r2SCAN-D4//ωB97X-D3(BJ) gives the pre-reactive complex in the gas-phase reaction of HfCl4 with Si(OSiH3)3 to give HfCl3 and SiCl(OSiH3)3 (doublet; second reactant: a molecular model of an E′ centre, which is a threefold Si with an unpaired electron; surface modeled: silica) (remark: not checked against measurements; strong spin-orbit coupling is left out) a 298 K enthalpy referenced to the isolated reactants of -46.7 kJ mol⁻¹.
ωB97M-V//ωB97X-D3(BJ) predicts that the reactant complex of the gas-phase oxidative addition RhCl(PF3)2 + N2H4 → Rh(NH2)2Cl(PF3)2 (singlet) (remark: not checked against measurements) has a 298 K enthalpy referenced to the isolated reactants of -158.2 kJ mol⁻¹.
r2SCAN-D4//ωB97X-D3(BJ) predicts that an intermediate in the gas-phase ligand-exchange reaction TaI5 + Al(CH3)2Cl → TaClI4 + Al(CH3)2I (singlet spin state, old bonds retained alongside the new) (remark: not checked against measurements) has a 298 K enthalpy referenced to the isolated reactants of -74.9 kJ mol⁻¹.
PW6B95-D3(BJ)//ωB97X-D3(BJ) predicts that the gas-phase pre-insertion complex of TaF5 and SiCl2 leading to Ta(SiCl2F)F4 (multiplicity: singlet) (remark: not checked against measurements) has a 298 K enthalpy referenced to the isolated reactants of -70.6 kJ mol⁻¹.
PBE0-D3(BJ)//ωB97X-D3(BJ) gives the product complex of the gas-phase ligand exchange Ti(N(CH3)2)3Cp + BH3 → TiH(N(CH3)2)2Cp + BH2N(CH3)2 (singlet) (remark: not checked against measurements) a 298 K enthalpy referenced to the isolated reactants of -173.6 kJ mol⁻¹.
PBE0-D3(BJ)//ωB97X-D3(BJ) predicts that the encounter complex of Ni(CO)3 and H2O en route to the oxidative-addition product NiH(OH)(CO)3 in the gas phase (multiplicity: singlet) (remark: not checked against measurements) has a 298 K enthalpy referenced to the isolated reactants of -18.3 kJ mol⁻¹.
PBE0-D3(BJ)//ωB97X-D3(BJ) predicts that the initial complex of Ir(CH2CHCH2)(CO)3 with AlCl3 on the gas-phase ligand-exchange pathway to IrCl(CO)3 + Al(CH2CHCH2)Cl2 (multiplicity: singlet) (remark: not checked against measurements) has a 298 K enthalpy referenced to the isolated reactants of -100.8 kJ mol⁻¹.
PW6B95-D3(BJ)//ωB97X-D3(BJ) gives the reactant complex of the gas-phase abstraction Pt(MeCp)(CH3)3 + CH3 → Pt(MeCp)(CH2)(CH3)2 + CH4 (doublet) (remark: not checked against measurements) a 298 K enthalpy referenced to the isolated reactants of -4.6 kJ mol⁻¹.
ωB97M-V//ωB97X-D3(BJ) predicts that an intermediate in the gas-phase oxidative addition of Si2H6 to RhCl(CO) to give Rh(SiH3)2Cl(CO) (on the triplet surface, with both reactant-side and product-side bonds) (remark: not checked against measurements) has a 298 K enthalpy referenced to the isolated reactants of -75.3 kJ mol⁻¹.
r2SCAN-D4//ωB97X-D3(BJ) predicts that the product complex of the gas-phase protolysis Rh(acac)(cod) + N2H4 → Rh(NH2NH)(cod) + Hacac (singlet; Hacac: acetylacetone (enol), acac: acetylacetonate, cod: 1,5-cyclooctadiene) (remark: not checked against measurements) has a 298 K enthalpy referenced to the isolated reactants of 58.7 kJ mol⁻¹.
PBE0-D3(BJ)//ωB97X-D3(BJ) gives an intermediate in the gas-phase oxidative addition of CH4 to W(CO)5 to give WH(CH3)(CO)5 (singlet, both breaking and forming bonds present, off the reaction path) (remark: not checked against measurements) a 298 K enthalpy referenced to the isolated reactants of -41.1 kJ mol⁻¹.
PBE0-D3(BJ)//ωB97X-D3(BJ) gives the complex of AlCl2I with AlClI2 formed when AlCl3 and AlI3 exchange ligands in the gas phase (multiplicity: singlet) (remark: not checked against measurements) a 298 K enthalpy referenced to the isolated reactants of -125.1 kJ mol⁻¹.